* the reaction Ti(N(CH3)2)3Cp(g) + 1/2 [AlCl3]2(g) + 7/2 H2(g) → TiAl(s) + CpH(g) + 3 HN(CH3)2(g) + 3 HCl(g): RPBE//rev-vdW-DF2 (remark: this method missed its lab check, putting depositions too far uphill) ΔE<sub>el</sub> for the reaction 3.80 eV, Gibbs free energy of reaction at 200 °C and 1 bar partial pressure of each gas 2.33 eV, Gibbs free energy of reaction at 300 °C and 1 bar partial pressure of each gas 1.97 eV, Gibbs free energy of reaction at 400 °C and 1 bar partial pressure of each gas 1.62 eV
* reaction Ti(CH3)2Cp2(g) + 2/3 Si3H8(g) → TiSi2(s) + 12/5 CpH(g) + 52/15 H2(g): RPBE//rev-vdW-DF2 (remark: this method missed its lab check, putting depositions too far uphill) ΔE<sub>el</sub> for the reaction 0.57 eV, Gibbs free energy of reaction at 200 °C and 1 bar partial pressure of each gas -2.12 eV, Gibbs free energy of reaction at 300 °C and 1 bar partial pressure of each gas -2.62 eV, Gibbs free energy of reaction at 400 °C and 1 bar partial pressure of each gas -3.10 eV
* the reaction Nb(CH3)3Cl2(g) + 3/2 Si2H6(g) → NbSi2(s) + SiCl2(g) + 3 H2(g) + 3 CH4(g): optB88-vdW//rev-vdW-DF2 (remark: this method missed its lab check, putting depositions too far uphill) ΔE<sub>el</sub> for the reaction -3.07 eV, Gibbs free energy of reaction at 200 °C and 1 bar partial pressure of each gas -5.20 eV, Gibbs free energy of reaction at 300 °C and 1 bar partial pressure of each gas -5.65 eV, Gibbs free energy of reaction at 400 °C and 1 bar partial pressure of each gas -6.09 eV
* reaction Co(CO)3(NO)(g) + 6 SiH2Cl2(g) → CoSi2(s) + 4 SiHCl3(g) + 3 CO(g) + 4 H2(g) + NO(g): optB88-vdW//rev-vdW-DF2 (remark: this method missed its lab check, putting depositions too far uphill) ΔE<sub>el</sub> for the reaction 2.18 eV, Gibbs free energy of reaction at 200 °C and 1 bar partial pressure of each gas -0.83 eV, Gibbs free energy of reaction at 300 °C and 1 bar partial pressure of each gas -1.38 eV, Gibbs free energy of reaction at 400 °C and 1 bar partial pressure of each gas -1.93 eV
* reaction IrCl(CO)3(g) + HCOOH(g) → Ir(s) + CO2(g) + 3 CO(g) + 1/2 H2(g) + HCl(g): optB88-vdW//rev-vdW-DF2 (remark: this method missed its lab check, putting depositions too far uphill) ΔE<sub>el</sub> for the reaction 1.94 eV, Gibbs free energy of reaction at 200 °C and 1 bar partial pressure of each gas -0.55 eV, Gibbs free energy of reaction at 300 °C and 1 bar partial pressure of each gas -1.00 eV, Gibbs free energy of reaction at 400 °C and 1 bar partial pressure of each gas -1.45 eV
* reaction Mo((CH3)3CN)2(N(CH3)2)2(g) + 3 H2(g) → Mo(s) + 4 HCN(g) + 8 CH4(g): rev-vdW-DF2 (remark: this method missed its lab check, putting depositions too far uphill) ΔE<sub>el</sub> for the reaction 2.32 eV, Gibbs free energy of reaction at 200 °C and 1 bar partial pressure of each gas -3.88 eV, Gibbs free energy of reaction at 300 °C and 1 bar partial pressure of each gas -5.09 eV, Gibbs free energy of reaction at 400 °C and 1 bar partial pressure of each gas -6.29 eV
* reaction 2 RuCl4(g) + 7/2 Si2H6(g) → Ru2Si3(s) + 4 SiCl2(g) + 21/2 H2(g): optB88-vdW//rev-vdW-DF2 (remark: this method missed its lab check, putting depositions too far uphill) ΔE<sub>el</sub> for the reaction -7.84 eV, Gibbs free energy of reaction at 200 °C and 1 bar partial pressure of each gas -13.16 eV, Gibbs free energy of reaction at 300 °C and 1 bar partial pressure of each gas -14.15 eV, Gibbs free energy of reaction at 400 °C and 1 bar partial pressure of each gas -15.15 eV
* reaction Ru(acac)2(CO)2(g) + 3 HCHO(g) → Ru(s) + 3 C2H2(g) + 9 CO(g) + 7 H2(g), acac: acetylacetonate: optB88-vdW//rev-vdW-DF2 (remark: this method missed its lab check, putting depositions too far uphill) ΔE<sub>el</sub> for the reaction 16.40 eV, Gibbs free energy of reaction at 200 °C and 1 bar partial pressure of each gas 4.09 eV, Gibbs free energy of reaction at 300 °C and 1 bar partial pressure of each gas 1.95 eV, Gibbs free energy of reaction at 400 °C and 1 bar partial pressure of each gas -0.20 eV
* reaction RhCp(CO)2(g) + 5/2 N2H4(g) → Rh(s) + 5 HCN(g) + 2 CO(g) + 5 H2(g): optB88-vdW//rev-vdW-DF2 (remark: this method missed its lab check, putting depositions too far uphill) ΔE<sub>el</sub> for the reaction 6.07 eV, Gibbs free energy of reaction at 200 °C and 1 bar partial pressure of each gas -1.15 eV, Gibbs free energy of reaction at 300 °C and 1 bar partial pressure of each gas -2.34 eV, Gibbs free energy of reaction at 400 °C and 1 bar partial pressure of each gas -3.55 eV
* the reaction Ni(EtCp)2(g) + 2 SiH3CH3(g) → NiSi2(s) + 2 cyclo[C(CCH2)CHCHCHCH](g) + 6 H2(g) + 2 CH3(g): optB88-vdW//rev-vdW-DF2 (remark: this method missed its lab check, putting depositions too far uphill) ΔE<sub>el</sub> for the reaction 8.34 eV, Gibbs free energy of reaction at 200 °C and 1 bar partial pressure of each gas 2.91 eV, Gibbs free energy of reaction at 300 °C and 1 bar partial pressure of each gas 2.00 eV, Gibbs free energy of reaction at 400 °C and 1 bar partial pressure of each gas 1.08 eV
* reaction 12 TiAl(s) + Al(CH3)2Cl(g) → 13/2 TiAl2(s) + 1/2 TiCl2(s) + 3 TiH2(s) + 2 TiC(s): RPBE//rev-vdW-DF2 (remark: this method missed its lab check, putting depositions too far uphill) ΔE<sub>el</sub> for the reaction -4.30 eV, Gibbs free energy of reaction at 200 °C and 1 bar partial pressure of each gas -2.92 eV, Gibbs free energy of reaction at 300 °C and 1 bar partial pressure of each gas -2.57 eV, Gibbs free energy of reaction at 400 °C and 1 bar partial pressure of each gas -2.22 eV
* reaction Mo(s) + MoO2Cl2(g) → MoCl2(s) + MoO2(s): RPBE//rev-vdW-DF2 (remark: this method missed its lab check, putting depositions too far uphill) ΔE<sub>el</sub> for the reaction -0.61 eV, Gibbs free energy of reaction at 200 °C and 1 bar partial pressure of each gas 0.58 eV, Gibbs free energy of reaction at 300 °C and 1 bar partial pressure of each gas 0.81 eV, Gibbs free energy of reaction at 400 °C and 1 bar partial pressure of each gas 1.04 eV
* reaction 3 Rh(acac)3(g) + 2 Si2H6(g) → Rh3Si4(s) + 9 CH3CCH(g) + 9 CH2CO(g) + 3/2 H2(g) + 9 H2O(g), acac: acetylacetonate: optB88-vdW//rev-vdW-DF2 (remark: this method missed its lab check, putting depositions too far uphill) ΔE<sub>el</sub> for the reaction 23.26 eV, Gibbs free energy of reaction at 200 °C and 1 bar partial pressure of each gas 3.02 eV, Gibbs free energy of reaction at 300 °C and 1 bar partial pressure of each gas -0.86 eV, Gibbs free energy of reaction at 400 °C and 1 bar partial pressure of each gas -4.69 eV
* the reaction Ru(tmm)(CO)3(g) + SiH4(g) → RuSi(s) + 2 C2H4(g) + 3 CO(g) + H2(g), tmm: trimethylenemethane: rev-vdW-DF2 (remark: this method missed its lab check, putting depositions too far uphill) ΔE<sub>el</sub> for the reaction 1.30 eV, Gibbs free energy of reaction at 200 °C and 1 bar partial pressure of each gas -1.60 eV, Gibbs free energy of reaction at 300 °C and 1 bar partial pressure of each gas -2.18 eV, Gibbs free energy of reaction at 400 °C and 1 bar partial pressure of each gas -2.74 eV
* reaction 3 MoCl4(g) + SiCl4(g) + 8 H2(g) → Mo3Si(s) + 16 HCl(g): r²SCAN+rVV10//rev-vdW-DF2 (remark: this method missed its lab check, putting depositions too far uphill) ΔE<sub>el</sub> for the reaction 4.27 eV, Gibbs free energy of reaction at 200 °C and 1 bar partial pressure of each gas 1.78 eV, Gibbs free energy of reaction at 300 °C and 1 bar partial pressure of each gas 1.25 eV, Gibbs free energy of reaction at 400 °C and 1 bar partial pressure of each gas 0.73 eV
* the reaction Ni(tmeda)Cl2(g) + 11/3 AlH3(N(CH3)3)(g) → NiAl3(s) + 2/3 AlCl3(g) + tmeda(g) + 11/3 N(CH3)3(g) + 11/2 H2(g), tmeda: tetramethylethylenediamine: rev-vdW-DF2 (remark: this method missed its lab check, putting depositions too far uphill) ΔE<sub>el</sub> for the reaction -2.95 eV, Gibbs free energy of reaction at 200 °C and 1 bar partial pressure of each gas -7.00 eV, Gibbs free energy of reaction at 300 °C and 1 bar partial pressure of each gas -7.77 eV, Gibbs free energy of reaction at 400 °C and 1 bar partial pressure of each gas -8.55 eV